## La2Ge2Se [R-3m], at 6 GPa
r²SCAN results
density of states N(E) averaged over approximately EF ± 0.2 eV: 0.323 states/eV per atom

## L12 Ni3In
AM05 results
density of states N(E) averaged over approximately EF ± 0.2 eV: 1.076 states/eV per atom
average Fermi velocity: 2.245 10⁵ m/s
near-EF spin polarization: -47.26 %
highest spin magnetic moment among all atomic sites: 0.250 μ_B

## Mg5ZnSe [P4/mmm]
HSE results
density of states N(E) averaged over approximately EF ± 0.2 eV: 0.350 states/eV per atom

## Ir2CuAl4 [R-3m], +1.5% shear strain between [1-100] and [11-20]
r²SCAN results
density of states N(E) averaged over approximately EF ± 0.2 eV: 0.233 states/eV per atom
E_strain: 0.850 meV/atom
shear stress: 1.248 GPa

## Hf3Rh [Fm-3m], on the lattice of Nb3Rh
DFT-LDA results
density of states N(E) averaged over approximately EF ± 0.2 eV: 1.027 states/eV per atom
average Fermi velocity: 4.509 10⁵ m/s

## ordered TiTa0.5Nb1.5 [P3m1]
r²SCAN results
density of states N(E) averaged over approximately EF ± 0.2 eV: 1.337 states/eV per atom
direction-averaged Drude plasma frequency: 4.817 eV
intraband plasma energy for polarisation parallel to the basal plane: 4.356 eV
Drude plasma energy ħω_p along the c axis: 5.626 eV
directionally averaged resistivity–mean free path product: 8.139 10⁻¹⁶ Ω m²
in-plane ρ0 × λ (⊥ c): 9.076 10⁻¹⁶ Ω m²

## fluorite-type PtSn2, +2.4% biaxial strain in the (110) plane
r²SCAN results
density of states N(E) averaged over approximately EF ± 0.2 eV: 0.337 states/eV per atom
average Fermi velocity: 8.863 10⁵ m/s
E_strain: 11.00 meV/atom
mean in-plane stress (negative in compression): 3.211 GPa

## ScTiMn4 [F-43m]
r²SCAN results
remark: doubtful
density of states N(E) averaged over approximately EF ± 0.2 eV: 0.445 states/eV per atom
near-EF spin polarization: 54.27 %
highest spin magnetic moment among all atomic sites: 1.451 μ_B

## Pt8Pd [I4/mmm]
r²SCAN results
density of states N(E) averaged over approximately EF ± 0.2 eV: 1.764 states/eV per atom

## Lu2Pd2PBiO2 [P4mm]
GGA-PBEsol results
density of states N(E) averaged over approximately EF ± 0.2 eV: 0.624 states/eV per atom
G_VRH: 22.91 GPa
Young's modulus (Voigt–Reuss–Hill average): 62.72 GPa
elastic stiffness c11: 124.5 GPa
elastic stiffness c12: 92.56 GPa
elastic stiffness c13: 58.59 GPa

## Co4Ni [Immm], -1.2% biaxial strain in the (100) plane
r²SCAN results
density of states N(E) averaged over approximately EF ± 0.2 eV: 0.865 states/eV per atom
near-EF spin polarization: -68.88 %
highest spin magnetic moment among all atomic sites: 1.957 μ_B
E_strain: 4.386 meV/atom
mean in-plane stress (negative in compression): -5.428 GPa

## Cu3Ag [Cmmm]
r2SCAN+SOC results
density of states N(E) averaged over approximately EF ± 0.2 eV: 0.283 states/eV per atom
average Fermi velocity: 10.24 10⁵ m/s